1. NV⁻ in (+2, +0.6, 0)%-strained diamond: VASP (PBE) zero-field splitting D 2761 MHz, dipolar coupling b of ¹³C at C1 26.5 MHz
2. SV⁰ in 3C-SiC with cap C and side Ge and back Sn at (−2, +2, +2)% strain: VASP (PBE) zero-field splitting D 1590 MHz, rhombic splitting E 126 MHz, contact coupling a of ¹³C at C1 62.1 MHz, dipolar coupling b of ¹³C at C1 15.0 MHz